Calculated properties

PBEsol ΔSCF on r2SCAN+rVV10 geometries predicts that a surface Hf atom (bonded to 6 O, and to O of the adsorbate; 1.6 Å below the adsorbate-free surface's top heavy atom) beside the adsorbed product of the step O-AlMeCl* + H2O → O-AlCl(OH)* + CH4 (earlier: AlMe2Cl monomer binds at O-H and loses Me as CH4) on surface-hydroxylated m-HfO<sub>2</sub>(-111) (2.3 OH_t and 2.3 OH_br per nm²) (adsorbate coverage of 0.76 per nm²) (remark: its lab check passed, but had no case like this; its calibration, in a metal, may not carry over; the product may have lower forms; less sure for a transition metal in a compound) has a binding energy E<sub>b</sub> of the hafnium 4f7/2 level with respect to the vacuum level of the surface without adsorbates (calibrated to one measured line) of 21.18 eV.

PBEsol ΔSCF on r2SCAN+rVV10 geometries predicts that a Hf atom (in Cl3Hf; bonded to 3 Cl, and to 2 F of the surface) of reacted HfCl4 (split into Cl3Hf (on F) and Cl (on Al)) on α-Al<sub>2</sub>O<sub>3</sub>(1-102) fluorinated to 8.2 terminal F plus 8.2 bridging F per nm² (adsorbate coverage of 0.82 per nm²) (remark: its lab check passed, but had no case like this; the surface is metastable, as it has a lower form; its calibration, in a metal, may not carry over; other products may be lower; less sure for a transition metal in a compound) has a binding energy E<sub>b</sub> of the hafnium 4f7/2 level with respect to the vacuum level of the surface without adsorbates (calibrated to one measured line) of 25.76 eV.